{"compound": "RuNbTa14", "space_group": "Cmmm, orthorhombic", "method": "DFT (r2SCAN)", "interband ε2 (3 eV)": 16, "interband ε2 (5 eV)": 14}
{"compound": "RhMgSr", "space_group": "P-62m, hexagonal", "method": "DFT (r2SCAN)", "formation energy [eV/atom]": -0.28}
{"compound": "MoGeSi", "space_group": "P4/nmm", "method": "DFT (r2SCAN)", "unscreened plasma energy of free electrons [eV]": 2.53, "least unscreened plasma energy over polarisations [eV]": 2.33, "lowest plasmon [eV]": 20.86, "sunlight absorbed by an opaque piece [%]": 55, "daylight through a 10 nm film [%]": 22, "width of hyperbolic range [eV]": 0.00}
{"compound": "Bi2ZnK2Cs2", "space_group": "R-3m, rhombohedral", "method": "r2SCAN+rVV10 shifted to the HSE06 gap", "refractive index at long wavelengths": 2.50, "electronic permittivity": 6.23, "refractive index at 589 nm": 3.35, "birefringence at long wavelengths": 0.520, "birefringence at 589 nm": 1.342, "onset of direct absorption at 1 per μm [eV]": 1.75}
{"compound": "SnIn4Au5", "space_group": "I4/m, tetragonal", "method": "DFT (r2SCAN)", "unscreened plasma energy of free electrons [eV]": 7.91, "lowest plasmon [eV]": 9.81, "plasmonic quality −ε1/ε2 at 633 nm": 1.5, "sunlight absorbed by an opaque piece [%]": 15, "daylight through a 10 nm film [%]": 17, "width of hyperbolic range [eV]": 0.00}
{"compound": "Zn2Pt3Sc", "space_group": "P4/mmm, tetragonal", "method": "DFT (r2SCAN)", "interband ε2 (0.5 eV)": 39, "interband ε2 (0.75 eV)": 35, "interband ε2 (1 eV)": 32, "interband ε2 (1.25 eV)": 41, "interband ε2 (1.5 eV)": 34, "interband ε2 (2 eV)": 22}
{"compound": "Al7GaLa2", "space_group": "P-4m2, tetragonal", "method": "DFT (r2SCAN)", "remark": "metallic, and in good metals electrons carry most of the heat", "bulk over shear modulus": 2.66, "longitudinal sound speed [km/s]": 5.04, "transverse sound speed [km/s]": 2.52, "mean sound speed [km/s]": 2.83, "Debye temperature [K]": 304, "minimum lattice thermal conductivity [W/(m K)]": 0.73}
{"compound": "Mn3Na2I2Cl6", "space_group": "R-3m, rhombohedral", "method": "r2SCAN+U+rVV10", "volume [Å³/atom]": 26.6}